According to DFT-PBEsol, a sulfur-on-antimony substitution in Ga3As2Sb (space group P3m1, #156) (1 of 4 replaced) (remark: doubtful) has a substitution energy of -0.54 eV.
At the PET-OMat-S (machine-learned potential) level, an aluminum-on-silicon substitution (site 4 of 9) in ordered Ge0.1Si0.9 (space group R3m, #160) (1 of 36 replaced) shows a substitution energy of 0.68 eV.
At the optB88-vdW level, the (001) cotunnite-type strontium dihydride surface (space group Pnma, #62) (18.0 Å thick layer) shows an electron affinity of 1.46 eV.
At the DFT-r2SCAN level, Y3Ti3Al2C2 (space group Cmm2, #35) shows a density of states within about 0.4 eV of the Fermi level of 0.639 states/eV per atom.